Crystal & Space group & Case & Functional & Remark & Result \\
\hline
orthorhombic silver aluminate & - & Zn$_{Al}$, 1 out of 8 & r2SCAN+rVV10 & - & net magnetic moment of the simulation cell (spin only) 1 μB; largest local spin magnetic moment μ$_{spin}$ 0.115 μB \\
EuBi$_2$O$_4$Cl & #123 & Se$_{Cl}$, 1 out of 4 & HSE & - & net magnetic moment of the simulation cell (spin only) 23 μB; largest local spin magnetic moment μ$_{spin}$ 5.911 μB \\
Ga$_5$AlP$_3$Sb$_3$ & #25 & neutral Al$_{P}$ (site 3 of 3), 24-atom simulation cell & r2SCAN+D4 & doubtful: the moment doesn't fit the electron count, so bands are partly filled on this k-mesh & net magnetic moment of the simulation cell (spin only) 0.815 μB; largest local spin magnetic moment μ$_{spin}$ 0.150 μB \\
FeTeSe & #10 & Cl$_{Se}$, 1 out of 8 & HSEsol & - & net magnetic moment of the simulation cell (spin only) 1 μB; largest local spin magnetic moment μ$_{spin}$ 0.746 μB \\
Sn$_2$Nb$_2$O$_7$ & #12 & Ga$_{Sn}$, 25% Ga doping & GGA-PBEsol & - & net magnetic moment of the simulation cell (spin only) 1 μB \\
cubic barium stannate & #221 & Y$_{Sn}$, 1 out of 8 & r²SCAN & doubtful & net magnetic moment of the simulation cell (spin only) 0.327 μB; largest local spin magnetic moment μ$_{spin}$ 0.029 μB \\
Ba$_2$SnTe$_3$ & #164 & neutral V$_{Sn}$, 24-atom simulation cell & r²SCAN & - & net magnetic moment of the simulation cell (spin only) 2 μB; largest local spin magnetic moment μ$_{spin}$ 0.156 μB \\
Mg$_4$AlTaO$_8$ & #216 & W$_{Ta}$, 1 out of 4 & r2SCAN+rVV10 & - & net magnetic moment of the simulation cell (spin only) 1 μB; largest local spin magnetic moment μ$_{spin}$ 0.482 μB \\
Cu$_2$ZnBr$_4$ & #111 & Pb$_{Cu}$, 1 out of 8 & r²SCAN & - & net magnetic moment of the simulation cell (spin only) 0.967 μB; largest local spin magnetic moment μ$_{spin}$ 0.246 μB \\
LiMgFeO$_3$ & #5 & Sn$_{Fe}$, 1 out of 8 & GGA-PBEsol & doubtful: the moment doesn't fit the electron count, so bands are partly filled on this k-mesh & net magnetic moment of the simulation cell (spin only) 4.495 μB; largest local spin magnetic moment μ$_{spin}$ 3.749 μB \\
rhombohedral barium bismuthate & #148 & Co$_{Bi}$ (site 2 of 2), 1 out of 6 & r2SCAN+rVV10 & doubtful: the moment doesn't fit the electron count, so bands are partly filled on this k-mesh & net magnetic moment of the simulation cell (spin only) 3.059 μB; largest local spin magnetic moment μ$_{spin}$ 2.626 μB \\
Zr$_2$Ti$_2$CrN$_5$ & #160 & neutral V$_{Zr}$ (site 1 of 2), 40-atom simulation cell & HSE & - & net magnetic moment of the simulation cell (spin only) 9.329 μB; largest local spin magnetic moment μ$_{spin}$ 2.532 μB \\
delafossite silver indium oxide & #166 & Te$_{Ag}$, 14.3% Te doping & HSE12s & - & net magnetic moment of the simulation cell (spin only) 1 μB; largest local spin magnetic moment μ$_{spin}$ 0.210 μB \\
Mg$_3$S$_2$Se & #71 & P$_{S}$, 1 out of 18 & LDA & - & net magnetic moment of the simulation cell (spin only) 1 μB; largest local spin magnetic moment μ$_{spin}$ 0.465 μB \\
Na$_3$LaCl$_6$ & #148 & neutral Na$_{i}$, 30-atom simulation cell & r2SCAN+D3(BJ)-ATM & - & net magnetic moment of the simulation cell (spin only) 1 μB; largest local spin magnetic moment μ$_{spin}$ 0.286 μB \\
Rb2O & R-3m & neutral H interstitial, 24-atom cell & r²SCAN & doubtful: the moment doesn't fit the electron count, so bands are partly filled on this k-mesh & net magnetic moment of the simulation cell (spin only) 0.778 μB; largest local spin magnetic moment μ$_{spin}$ 0.008 μB \\